Crystal, Symmetry, System, Method, Remark, Calculated bandgap energy [eV], experiment
BaWP3, C2/m, -, GGA-PBEsol, -, 0.00, -
TiCuSiP, P4/nmm, -, HSE06, -, 0.00, -
PNO2F6, C2/m, under 1 GPa, QSGW, -, 11.44, -
MgHg2Se3, P-3m1, -, SCAN+rVV10, -, 0.00, -
Pb4MnSe2Te3, I4mm, -, r²SCAN, not the ground state, 0.66, -
Ba9Ge4O, I4/m, "uniaxial ε_[001] = +1.5%, ε⊥ = 0", optPBE-vdW, doubtful: the gap is so narrow that the bands may be crossed or inverted, 0.06, -
C4H6N4O3S2, P-1, under 3 GPa, HISS, -, 4.79, -
Tl2RhF6, Fm-3m, "ε_[110] = -2%, uniaxial", r²SCAN, doubtful: the gap is so narrow that the bands may be crossed or inverted, 0.10, -
LuCuO2, R-3m, -2.4% uniaxial strain along [1-100], HSE12s, -, 4.00, -
W2S3Se, R3m, -2.4% equibiaxial strain in (0001), r²SCAN+rVV10, -, 1.01, -
Ni2Pd4Ge3, Amm2, "biaxially strained by +2% in the (001) plane, cell otherwise fixed", SG4, -, 0.00, -
Rb2TiWN4, I-4, -1% equibiaxial strain in (001), HISS+SOC, -, 3.24, -
coesite (SiO2), -, -, HSE06, -, 7.69, SiO2 (phase not stated): band gap 9.0 eV (indirect)
wolframite-type ScTaO4, -, "ε_[010] = +2.4%, uniaxial", M06-HF, -, 12.72, -
InAlSbAs, Pmm2, -, GW (G₀W₀@PBE), -, 0.67, -
Nb3TiSi2Sn2, P-3m1, "P-3m1 ordering, 20% unlike pairs", OFR2, -, 0.00, -
Mg2GeSn3O6, Cm, -, HSE06, -, 2.10, -
pyrochlore-type Sc2Si2O7, -, under +2.25% shear between [001] and [110], r²SCAN, -, 4.30, -
Cd2Hg3Se2TeS2, Pm, at 3 GPa, SOGGA, -, 0.00, -
PbGeSeO6, P312, -, rSCAN, -, 2.41, -
C6H11F6N2P, P21/c, under 2 GPa, DSH, -, 8.28, -
SrMnZn3, Pm-3m, -, r²SCAN, not the ground state, 0.00, -
RbIBr2, R-3m, -, GLLB-SC, -, 3.75, -
Zr2W2N3, C2/m, "ε_[100] = -0.8%, uniaxial", r²SCAN+SOC, -, 0.00, -